Calculated properties

| formula | space group | theory | MgS–MgSe mixing energy (Fm-3m endmembers as reference) [meV atom⁻¹] |
|---|---|---|---|
| Mg4Se3S | #221 | PET-OMAD-S+D3(BJ) (machine-learned potential) | 16.06 |